DFT results

We ran PET-OMAD-S (machine-learned potential) on Ta5Ge3 in I4/mcm (+1% biaxial strain in the (001) plane) and found that its energy relative to the unstrained cell is 3.362 meV/atom and its mean in-plane stress, positive in tension is 3.261 GPa.
We ran PBEsol on GeTa in F-43m, no. 216 and found that its volume is 24 Å³/atom.
We ran PBE on GeNiPt7Si7 in Pm, no. 6 (+2.4% uniaxial strain along [010], other dimensions held) and found that its mean distance to the nearest neighbour is 2.420 Å, its shortest distance from Si to its first shell of neighbours is 2.371 Å and its longest distance from Si to its first shell of neighbours is 2.982 Å.
We ran WC on B5AsSb4 in R3m and found that its energy of formation is 0.3 eV/atom.
We ran optB86b-vdW on BiNbO6Pb2 in P4/mmm, no. 123 (on the lattice of Ba2BiNbO6) and found that its density of states within about 0.2 eV of the Fermi level is 0.171 states/eV per atom.
We ran PBE+D3(BJ) on Janus SnSSe in P3m1 and found that its lattice constant a is 3.754 Å, its lattice constant c is 5.910 Å, its density is 5.290 g/cm³, its mean distance to the nearest neighbour is 2.643 Å, its shortest distance from Se to its first shell of neighbours is 2.700 Å and its longest distance from Se to its first shell of neighbours is 2.700 Å.
We ran PBEsol on Cl6Cs2MnTl in Fm-3m, no. 225 and found that its density of states within about 0.2 eV of the Fermi level is 0.220 states/eV per atom and its spin polarisation near the Fermi level is 100 %.
When MoP4Ta2W in P3m1, no. 156 is calculated with r2SCAN, the density of states within about 0.2 eV of the Fermi level is 0.391 states/eV per atom.
We ran PBEsol on LiNaO6Ta2 in R3, no. 146 and found that its elastic constant C13 is 76.14 GPa, its elastic constant C33 is 241.2 GPa, its elastic constant C44 is 78.78 GPa, its Poisson's ratio (Hill average) is 0.224, its longitudinal speed of sound in a polycrystal is 5.675 km/s and its transverse speed of sound in a polycrystal is 3.383 km/s.
We ran LDA (VWN) on Bi7Sb in R3m (+2% uniaxial strain along [0001]) and found that its calculated band gap is 0.0 eV.
When HfO6Sr2Zr in P4/mbm, no. 127 is calculated with HSE06@PBE, the calculated band gap is 5.6 eV.
When CMg2Na2S in P4mm, no. 99 (+1.5% biaxial strain in the (001) plane) is calculated with PBEsol, the volume is 18 Å³/atom.
We ran PET-OMAD-S (machine-learned potential) on C3Ta2 in Pnma, no. 62 and found that its energy of formation is -0.2 eV/atom.
When GaSb (ZnS type, F-43m) is measured, the formation enthalpy is -41.7 kJ/mol (298 K). When wurtzite GaSb in P63mc is calculated with MACE-MPA-0 (machine-learned potential), the energy of formation is -0.2 eV/atom.
We ran EAM (force field) on Fe2CoNi in Pmm2 (remark: doubtful: it relaxed to a cell whose proportions differ from the given one's by over 8%) and found that its volume is 11 Å³/atom.
We ran BLYP on O6PbRu2Sn in P4/mmm, no. 123 (remark: doubtful) and found that its net moment is 0.3 μB/atom.
We ran PBEsol on body-centered cubic Mo and found that its density of states at the Fermi level is 0.585 states/eV per atom and its mean Fermi velocity is 8.199 10⁵ m/s.
When Mo2ZrN3 in P-3m1 (+1% biaxial strain in the (0001) plane) is calculated with PBE, the volume is 11 Å³/atom.
We ran r2SCAN+rVV10 on CGePbSe in P3m1, no. 156 (on the lattice of PbSnCSe) (remark: doubtful) and found that its density of states within about 0.2 eV of the Fermi level is 0.075 states/eV per atom.
We ran r2SCAN+rVV10 on GaSeTeTl in P63mc, no. 186 (remark: doubtful) and found that its density of states within about 0.2 eV of the Fermi level is 0.053 states/eV per atom.
We ran PBE on O2Rh in Fm-3m, no. 225 and found that its density of states within about 0.2 eV of the Fermi level is 0.467 states/eV per atom, its mean Fermi velocity is 4.596 10⁵ m/s and its energy relative to the rutile structure is 272.3 meV/atom.
We ran PET-OMat-S+D3(BJ) (machine-learned potential) on Al8SSe3Te4 in P3m1, no. 156 and found that its lowest optical phonon at the zone centre (negative if imaginary) is 13.21 cm⁻¹.
We ran EAM (force field) on Co2AgCu in R3m and found that its elastic constant C44 is 35.12 GPa, its Poisson's ratio (Hill average) is 0.362, its longitudinal speed of sound in a polycrystal is 4.597 km/s, its transverse speed of sound in a polycrystal is 2.135 km/s and its elastic Debye temperature is 303.7 K.
We ran optB88-vdW on Mg2SSe2Zn in Cmc21, no. 36 (remark: doubtful: it includes the strain energy of another functional's geometry) and found that its energy of formation is -1.2 eV/atom.
When Cu2Te (hexagonal, P6/mmm) is measured, the formation enthalpy is -41.8 kJ/mol (298 K). When Cu2Te in C2/c, no. 15 is calculated with PET-OMAD-S (machine-learned potential), the energy of formation is 0.2 eV/atom.
When SiGe2C in P3m1 is calculated with r2SCAN+rVV10, the volume is 17 Å³/atom.
When GeSi7Zr4 in C2, no. 5 (on the lattice of Ti4GeSi7) is calculated with revTPSS, the calculated band gap is 0.0 eV.
When CdMn3Te4 in P-3m1, no. 164 (at 1.5 GPa) is calculated with RPBE (remark: doubtful), the density of states within about 0.2 eV of the Fermi level is 0.173 states/eV per atom and the spin polarisation near the Fermi level is 11.95 %.
We ran r2SCAN on O2Sr in I4/mmm, no. 139 and found that its calculated band gap is 3.5 eV.
When Ge3N8Si3 in Pm, no. 6 (+0.5% uniaxial strain along [001]) is calculated with rev-vdW-DF2, the calculated band gap is 3.1 eV.
When Hg5S3SeTe in Imm2, no. 44 is calculated with PBEsol, the volume is 28 Å³/atom.
When N6Nb5 in P63/mcm, no. 193 (+3.6% uniaxial strain along [11-20]) is calculated with PBE (remark: doubtful), the density of states within about 0.4 eV of the Fermi level is 0.289 states/eV per atom.